Simulation summary

Crystal	Case	Method	Remark	Result
an O vacancy with added H and F near the interface of orthorhombic Hf0.5Zr0.5O2(100) on amorphous SiO2	0.7 Å into the orthorhombic Hf0.5Zr0.5O2 from interface 1	r²SCAN	one site in one model; a lower state of another sort isn't counted; not checked against measurements	energy released on binding free H and F atoms, with the system held at charge +2 throughout 8.44 eV; binding energy (positive if bound) relative to a free H atom and a free F atom (Fermi level at the VBM of orthorhombic Hf0.5Zr0.5O2) 8.44 eV; binding energy (positive if bound) relative to a free H atom and a free F atom (Fermi level at mid-gap of orthorhombic Hf0.5Zr0.5O2) 8.44 eV
an O vacancy with added H and F near the interface of amorphous SiO2 on amorphous InGaZnO4	1.2 Å into the amorphous InGaZnO4 from interface 2	HISS	one site in one model; not checked against measurements	energy released on binding free H and F atoms, with the system held at charge +1 throughout 7.27 eV; energy released on binding free H and F atoms, with the system held at charge 0 throughout 7.20 eV; Eb relative to isolated H and F atoms, one each (Eb > 0 if bound), EF at the conduction band minimum of a-InGaZnO₄ 7.20 eV